* KBiS$_2$(110) (space group P4/mmm), 8.9 Å film: GGA-PBE (remark: doubtful: it includes the strain energy of another functional's geometry) surface energy 0.07 J/m2